compound  space group  system  method  remark  result
amorphous In-Ga-Zn oxide (In:Ga:Zn = 1:3:2)  -  O atom (bonded to 1 In, 1 Ga and 1 Zn; 2.98 Å from the defect) at an O vacancy (charge +2; the missing O was bonded to 2 In and 1 Ga; nearest metals In at 2.2 Å, Ga at 2.8 Å, In at 3.0 Å, Zn at 3.2 Å and Ga at 3.3 Å)  DFT (r2SCAN)  not checked against measurements; a learned potential made the glass; without the cell's charged background, about 0.2 eV higher per unit of positive charge; with the core hole its sign may differ  initial-state ΔBE(O 1s) vs. the O mean in the defect-free film 0.09 eV; initial-state O 1s core-level binding energy shift relative to the same atom in the defect-free structure 0.14 eV
ordered In0.25Al0.75P  P-43m  substitutional lithium impurity at the aluminum site (LiAl), alloy with ordered site occupancies  DD-RSH-CAM  -  lowest value of q among the stable charge states -2 e
non-crystalline In-Zn oxide of metal composition In:Zn = 1:3  -  O atom (bonded to 2 In and 2 Zn; 2.59 Å from the defect) at an O vacancy with one H 3.4 Å away (charge -1; as H on metal; the missing O was bonded to 4 Zn; the metals nearest to the vacant site are In at 1.8 Å, Zn at 1.9 Å, Zn at 1.9 Å, Zn at 2.7 Å and Zn at 3.1 Å)  DFT (r2SCAN)  not checked against measurements; a learned potential made the glass; it may ionize in a larger cell; metals trap two of the electrons, and in HSE06 such forms are almost never as stable as charge +1; without the cell's charged background, about 0.2 eV higher per unit of positive charge; with the core hole its sign may differ  initial-state ΔBE(O 1s) vs. the O mean in the defect-free film -0.36 eV; initial-state O 1s core-level binding energy shift relative to the same atom in the defect-free structure -0.15 eV
rutile TiO2  P42/mnm  Al on Ti's site next to Ga on Ti's site, charge -1, spin 1/2, about C1 symmetry, nucleus: Al with 6 O at 1.86 to 1.96 Å, part of the defect, 1.96 Å from the atom with the most spin  hybrid DFT (HSE06)  this charge is never the stable one  ²⁷Al quadrupolar coupling constant -3.19 MHz; electric field gradient asymmetry parameter 0.65; Voronoi spin population of the atom -0.006 electrons; s-orbital spin population in the atom's PAW sphere -0.002 electrons; p-orbital spin population in the atom's PAW sphere -0.004 electrons; integrated d spin density inside the atomic PAW sphere -0.001 electrons
reactant complex of the gas-phase protolysis ScCp2Cl + N2H4 → Sc(NH2NH)CpCl + CpH  -  total electron spin 0  PW6B95-D3(BJ)//ωB97X-D3(BJ)  not checked against measurements  H(298 K) − ΣH(free reactants, 298 K) -104.2 kJ/mol
first intermediate in the aqueous oxidation of the Si-Sn bond of SiH3-SnH3 (a cluster model of SiGeSn) by HO2⁻  -  3 further explicit waters, etchant at 1 mol/L, multistep oxidation; at this point: adduct  B3LYP-D4/C-PCM  -  internuclear distance of the scissile Si–Sn bond to the leaving group 2.618 Å; new Si–O bond length 1.934 Å; angle between the newly formed bond and the leaving-group bond 82 deg
hydroxylated monoclinic HfO2(001) slab carrying 7.6 bridging OH groups per square nanometer  -  band of the bend of OH bonded to two Hf (the 4th highest in wavenumber of 5 such; 2 modes per cell) at the reacting site after the step O-H* + (O)2HfCl2* → (O)3HfCl* + HCl (earlier: HfCl4 binds at O-H and loses Cl as HCl, then the grafted group loses Cl as HCl to another O-H; one surface proton had also moved), in-plane cell area of 1.1 nm²  r2SCAN+rVV10  such values missed their lab check in r2SCAN+rVV10; the product may have lower forms  ν̃_harm of the band's lowest-wavenumber component 821 cm^-1; maximum harmonic wavenumber among the band's modes 848 cm^-1; harmonic IR band position for out-of-plane polarization 846 cm^-1
the aqueous oxidation of the Si-Ge bond of Si(GeH3)2(OH)-GeH3 (a cluster model of SiGe) by H2O2 with HF  -  3 further explicit waters, etchant at 1 mol/L, its parts already together, multistep oxidation  r2SCAN-D4/SMD//B3LYP-D4  this method missed its lab check; a structure keeps a stray imaginary mode  ΔG of the second saddle point relative to separated reactants, Ge-O bond formation, Si-Ge and O-O bond rupture, 4 H transfers, 25 °C 49.9 kJ/mol
4H-SiC(000-1) that is otherwise covered with H  -  reaction PH3(g) → PH2* + H* (dissociative adsorption) at two neighbouring top atoms (bare C and bare C), A = 0.98 nm² per surface cell  ωB97M-V//r2SCAN+rVV10  not checked against measurements  ΔE_ads before reaction (negative if bound) -1.93 eV; E(product) − E(separated reactants) -4.43 eV
reaction Ni(CH2CHCH2)2* → Ni(CH2CHCH2)* + CH2CHCH2* on Ni-terminated δ-Ni2Si(100) (axes b < a < c) precovered with 2.9 N(CH3)2 per nm²  -  in-plane cell area 1.05 nm²  harmonic transition-state theory on rev-vdW-DF2  this method missed its lab check on clean surfaces' barriers; the layer rearranges into a higher form than its reference, and a lower one may exist; DFT didn't follow the whole path; may be too fast, as any rise to the separated fragments isn't counted  log10 of the unblocked reaction probability per gas-surface encounter at 300 °C (no blocking by the layer) 0.0
gas-phase oxidative addition Ru(CH3)Cp(CO) + H2O → RuH(CH3)Cp(OH)(CO)  -  -  PW6B95-D3(BJ)//ωB97X-D3(BJ)  the same calculation in ωB97M-V missed its lab check on activation energies  enthalpy of activation at 298 K (singlet pathway, from separated reactants) 46.0 kJ/mol
Al8SbAs7  F-43m  B on Sb's site, an ordered alloy  DD-RSH-CAM  may be too deep  zero-phonon line for electron capture in charge state -1 1.09 eV
zinc-blende gallium phosphide  -  substitutional antimony impurity at the gallium site (SbGa), charge +2, atom: Ga with 4 P at 2.35 to 2.41 Å, 3.9 Å from the defect  DFT (r2SCAN)  -  ground-state Bader charge of Ga 0.80 e; defect-induced change in the Bader charge on gallium 0.00 e
Ba,Ta-codoped polar orthorhombic HfO2 (Pca2₁) with 3.12% Ba and 6.25% Ta on the cation sites  -  0 GPa, Hf29Ta2BaO64 quasirandom supercell, single configuration  r2SCAN+rVV10  -  V per cation 33.48 Å^3; avg. polar displacement of anions vs. ideal fluorite lattice sites 0.290 Å
aqueous [Co(C3H2O4)2(H2O)2]⁻  -  octahedral, singlet, ligand bound by 4 carboxyl O; ligand, in any protonation state: malonate  B3LYP-D4/C-PCM with no outer waters  -  Co–O(carboxy) bond length, shortest 1.869 Å; maximum Co–O(carboxyl) bond distance 1.889 Å; r(Co–O_water) 1.979 Å
wurtzite gallium nitride  P6_3mc  substitutional manganese impurity at the gallium site neighboring interstitial nitrogen (Mn_Ga–N_i), charge -1, Cs symmetry, local vibrational mode: the highest of 3, mainly a stretch of N-N  DFT (r2SCAN)  -  harmonic ¹⁴N → ¹⁵N isotope shift for the defect N atom -17.7 cm^-1; harmonic isotopic shift on substituting ¹⁵N for ¹⁴N at a site 1.43 Å from the defect's N -17.9 cm^-1